Simulation summary

compound & symmetry & case & functional & remark & result \\
\hline
hexagonal lanthanum oxide & - & defect pair of oxygen-site nitrogen and lanthanum-site aluminum, minimum-energy configuration at every charge state & DD-r2SCAN & the supercell may bias an open shell's anisotropy; not checked against measurements & biaxial strain coefficient of the formation energy ((001) plane, tensile strain positive) in charge state +4, Fermi energy at the valence-band maximum -26 meV/%; strain derivative of the defect formation energy for uniaxial stress along [100] (tensile strain positive), charge state +4, E$_{F}$ at the VBM, minimum over defect orientations -32 meV/%; maximum strain derivative of the defect formation energy over orientations, uniaxial tension along [100], charge state +4, Fermi level at the VBM 21 meV/% \\
m-hafnium oxide & - & defect pair of hafnium-site yttrium and hafnium-site niobium, minimum-energy configuration at every charge state & DFT-HSE06 & the supercell may bias an open shell's anisotropy; not checked against measurements & biaxial strain coefficient of the formation energy ((001) plane, tensile strain positive) in charge state -1, Fermi energy at the valence-band maximum -125 meV/%; strain derivative of the defect formation energy under uniaxial tension along [100], charge state -1, Fermi level at the VBM -72 meV/% \\
α-alumina & R-3c, #167 & defect pair of an aluminum vacancy and aluminum-site zinc, minimum-energy configuration at every charge state & DFT-HSE06 & the spin is unsure; the supercell may bias an open shell's anisotropy; not checked against measurements & biaxial strain coefficient of the formation energy ((001) plane, tensile strain positive) in charge state -1, Fermi energy at the valence-band maximum -306 meV/%; strain derivative of the defect formation energy for uniaxial stress along [100] (tensile strain positive), charge state -1, E$_{F}$ at the VBM, minimum over defect orientations -120 meV/%; maximum strain derivative of the defect formation energy over orientations, uniaxial tension along [100], charge state -1, Fermi level at the VBM -98 meV/% \\
HZO & Pc, #7 & defect pair of hydrogen at an interstitial site and hafnium-site tantalum, ordered alloy, ground-state structure in each charge state & DFT-HSE06 & the supercell may bias an open shell's anisotropy; not checked against measurements & biaxial strain coefficient of the formation energy ((001) plane, tensile strain positive) in charge state -1, Fermi energy at the valence-band maximum 54 meV/%; strain derivative of the defect formation energy under uniaxial tension along [100], charge state -1, Fermi level at the VBM 46 meV/% \\
monoclinic ZrO2 & P21/c & Mg on Zr's site next to Ta on Zr's site, in its lowest form at each charge & DFT-r2SCAN & the supercell may bias an open shell's anisotropy; not checked against measurements & biaxial strain coefficient of the formation energy ((001) plane, tensile strain positive) in charge state -2, Fermi energy at the valence-band maximum 13 meV/%; strain derivative of the defect formation energy under uniaxial tension along [100], charge state -2, Fermi level at the VBM -70 meV/% \\
monoclinic gallium oxide & - & defect pair of gallium-site lithium and gallium-site iron, minimum-energy configuration at every charge state & DD-r2SCAN & the supercell may bias an open shell's anisotropy; not checked against measurements & dE_f/dε for biaxial strain in the (001) plane, tension positive, q = 0 17 meV/%; strain derivative of the defect formation energy under uniaxial tension along [100], charge state 0 23 meV/% \\
alpha-quartz germanium dioxide & - & defect pair of oxygen-site nitrogen and germanium-site hafnium, minimum-energy configuration at every charge state & DFT-r2SCAN & the pair may not be bound; the supercell may bias an open shell's anisotropy; not checked against measurements & dE_f/dε for biaxial strain in the (001) plane, tension positive, q = 0 -69 meV/%; rate of change of the formation energy with uniaxial-stress tensile strain along [100], q = 0, lowest value over orientations -48 meV/%; strain sensitivity of the defect formation energy under [100] uniaxial tensile stress, signed maximum over orientations (q = 0) 12 meV/% \\
rhombohedral perovskite lanthanum aluminate & - & defect pair of aluminum-site magnesium and oxygen-site fluorine, minimum-energy configuration at every charge state & DFT-HSE06 & rough, as the host's stress is far from linear; the supercell may bias an open shell's anisotropy; not checked against measurements & biaxial strain coefficient of the formation energy ((001) plane, tensile strain positive) in charge state +1, Fermi energy at the valence-band maximum -199 meV/%; strain derivative of the defect formation energy for uniaxial stress along [100] (tensile strain positive), charge state +1, E$_{F}$ at the VBM, minimum over defect orientations -50 meV/%; maximum strain derivative of the defect formation energy over orientations, uniaxial tension along [100], charge state +1, Fermi level at the VBM -38 meV/% \\
α-quartz silica & P3$_{2}$21, #154 & defect pair of oxygen-site sulfur and oxygen-site sulfur, minimum-energy configuration at every charge state & DFT-HSE06 & the supercell may bias an open shell's anisotropy; not checked against measurements & biaxial strain coefficient of the formation energy ((001) plane, tensile strain positive) in charge state +1, Fermi energy at the valence-band maximum -106 meV/%; strain derivative of the defect formation energy for uniaxial stress along [100] (tensile strain positive), charge state +1, E$_{F}$ at the VBM, minimum over defect orientations -52 meV/%; maximum strain derivative of the defect formation energy over orientations, uniaxial tension along [100], charge state +1, Fermi level at the VBM -48 meV/% \\